Computed values

A sheet of WMoSe4 (Cc) (2 layers) was studied in PBE+D3(BJ), where its nearest-neighbor distance averaged over all atoms equals 2.533 angstrom, its z$_{max}$ − z$_{min}$ of the atomic positions equals 9.741 angstrom and its avg. interlayer spacing equals 6.380 angstrom.
LaAlTe$_3$ (I$\bar{4}$m2, tetragonal) was studied in PBEsol, where its formation energy equals -0.82 eV/atom.
Within PBE, the Bi$_\text{Se}$ defect in ordered CdS$_{0.5}$Se$_{0.5}$ (P3m1, trigonal) (1 in every 9 substituted) (remark: doubtful: it includes the strain energy of another functional's geometry) is found to have a substitution energy of 2.72 eV.
Within LDA, PbSiO4 (Pmn21) is found to have a lattice parameter a of 2.999 angstrom, a length of lattice vector b of 9.488 angstrom, a c of 4.418 angstrom, a ρ of 7.907 g/cc, a nearest-neighbor distance averaged over all atoms of 1.876 angstrom and a mean interatomic distance between silicon and its 6 nearest neighbouring atoms of 1.835 angstrom.
Within LDA+SOC, NbW$_3$S$_3$Se$_5$ (Pm, monoclinic) is found to have a near-Fermi-level density of states (DOS, window half-width ≈ 0.4 eV) of 0.251 states/eV per atom.
Within SevenNet-0 (machine-learned potential), the FeNiB$_2$ (010) surface (Pmn2$_1$, orthorhombic) (film thickness 15.3 Å) is found to have a specific surface energy of 1.58 J/m^2.
Within SCAN, ordered Ge$_{0.375}$Si$_{0.625}$ (Cm, monoclinic) is found to have a hole effective mass m$_h$* harmonically averaged over directions of 0.181 m_0.
The (100) surface of BaMg2Pb2 (P4/nmm) (7.4 Å film) was studied in PBEsol, where its near-Fermi-level density of states (DOS, window half-width ≈ 0.2 eV) equals 0.598 states/eV per atom.
the Co2Si-type Ni$_2$Ge (001) surface (film thickness 3.6 Å) was studied in PBE (remark: doubtful), where its near-Fermi-level density of states (DOS, window half-width ≈ 0.2 eV) equals 0.671 states/eV per atom.
SnGe2 (P-3m1) was studied in revTPSS (remark: doubtful), where its near-Fermi-level density of states (DOS, window half-width ≈ 0.4 eV) equals 0.154 states/eV per atom.
The neutral V$_\text{Li}$ defect in LiAl (R$\bar{3}$m, rhombohedral) ((111)-oriented, in-plane biaxial strain of +2%, supercell size 32 atoms) was studied in PBE, where its near-Fermi-level density of states (DOS, window half-width ≈ 0.4 eV) equals 0.147 states/eV per atom.
Mg$_5$Cd (C2/m, monoclinic) was studied in LAK, where its near-Fermi-level density of states (DOS, window half-width ≈ 0.4 eV) equals 0.331 states/eV per atom.
A two-dimensional crystal of BiSb$_3$Se$_3$Te$_3$ (Cm, monoclinic) (1 layer thick) was studied in PBE+D3(BJ), where its ionization energy equals 5.03 eV.
the AgCo$_3$ (111) surface (Pm$\bar{3}$m, cubic) (film thickness 6.4 Å) was studied in EAM (force field), where its specific surface energy equals 1.48 J/m^2.
Within LDA, a two-dimensional crystal of 4H-SnS$_2$ (P6$_3$mc, hexagonal) (1 layer thick) is found to have a CBM depth below vacuum of 5.49 eV. Experimentally, SnS2 (P-3m1) has an electron affinity of 4.24 eV.
Ga$_6$PAs$_5$ (P3m1, trigonal) was studied in PBE0@PBE, where its computed widest band gap in the vicinity of the Fermi level equals 2.066 eV and its computed energy gap between occupied and unoccupied states equals 2.066 eV.
SnGeSi8C10 (C222) was studied in GFN1-xTB (tight binding), where its K$_0$ equals 196 GPa.
the cubic SrF$_2$ (111) surface (Fm$\bar{3}$m, cubic) (film thickness 13.5 Å) was studied in PBE, where its ionization energy equals 7.67 eV. When SrF2 (Fm-3m) is measured, the ionisation energy is 10.96 eV (printed as work function, counted from valence band top).
The (010) surface of Ti2AlSi3 (Amm2) (7.2 Å film) was studied in PBEsol, where its WF equals 4.28 eV.
Ga_V in hexagonal VWS₄ (No. 187) (1 in 4) was studied in PBE+D3(BJ), where its lattice parameter a equals 3.175 angstrom, its c equals 11.89 angstrom, its mean distance between the dopant and its 6 nearest neighbours equals 2.438 angstrom and its volume change per atom equals 2.296 %.
The neutral V$_\text{Zr}$ defect (4-fold site) in HfZr$_2$TiO$_8$ (I$\bar{4}$, tetragonal) (supercell of 24 atoms) was studied in PBEsol, where its average outward breathing displacement of the defect's nearest neighbours equals 0.344 angstrom and its maximum displacement of a host atom from its unrelaxed position equals 0.840 angstrom.
the bcc Fe (111) surface (Im$\bar{3}$m, cubic) (film thickness 4.9 Å) was studied in PBE, where its near-Fermi-level density of states (DOS, window half-width ≈ 0.2 eV) equals 1.462 states/eV per atom, its DOS spin polarization near E$_F$ equals -7.95 % and its highest spin moment of any atom equals 2.740 Bohr magnetons.
The Zn$_\text{Al}$ defect (next to 6 Al and 8 Ru) in Ru$_2$Al$_3$ (I4/mmm, tetragonal) (1 in every 15 substituted) was studied in SCAN, where its near-Fermi-level density of states (DOS, window half-width ≈ 0.4 eV) equals 0.295 states/eV per atom.
Within LAK, the neutral Cd$_\text{Zn}$ defect (site 2 of 2) in MgCd$_2$Zn$_3$O$_6$ (C222, orthorhombic) (supercell of 24 atoms) is found to have a computed widest band gap in the vicinity of the Fermi level of 1.059 eV and a computed energy gap between occupied and unoccupied states of 1.059 eV.
Within PBE, F substituting for C in Zr4C3N (Pm-3m) (1 in 12) is found to have a lattice parameter a of 4.691 angstrom, a mean distance between the dopant and its 6 nearest neighbours of 2.486 angstrom and a volume change per atom of 0.602 %.
Within PBEsol, TaNb$_3$As$_2$P$_2$ (Pmm2, orthorhombic) is found to have a near-Fermi-level density of states (DOS, window half-width ≈ 0.4 eV) of 0.237 states/eV per atom.
A two-dimensional crystal of In$_6$Se$_5$S (Cm, monoclinic) (N = 2 layers) was studied in HSE06@PBE, where its computed bandgap equals 1.69 eV.
the hexagonal close-packed Zn (0001) surface (film thickness 14.8 Å) was studied in PBE, where its nearest-neighbor distance averaged over all atoms equals 2.656 angstrom, its slab thickness between the outermost nuclei equals 12.17 angstrom and its minimum nearest-neighbour distance equals 2.656 angstrom.
Within PBEsol, a sheet of BaSrF2I2 is found to have a mean in-plane stiffness (2D Young's modulus) of 42.28 N/m.
Within r2SCAN, the Sn$_2$GeSTe$_2$ (11$\bar{2}$0) surface (P3m1, trigonal) (film thickness 4.2 Å) (remark: doubtful: it includes the strain energy of another functional's geometry) is found to have a specific surface energy of 0.13 J/m^2.
The (11-20) surface of AlCu (R-3m) (8.2 Å film) was studied in LDA (remark: doubtful: it includes the strain energy of another functional's geometry), where its specific surface energy equals 1.43 J/m^2.
Within r²SCAN+rVV10, ordered Sn$_{0.5}$Ge$_{0.5}$F$_2$ (C222$_1$, orthorhombic) is found to have a formation energy of -2.31 eV/atom.